{"formula": "GeSiO4", "sg": "P21/c", "case": "+2.25% uniaxial strain along [001]", "xc": "DFT-r2SCAN", "distance from germanium to the furthest atom in its first coordination sphere [Å]": 1.897, "⟨ε_⊥⟩ [%]": -0.594}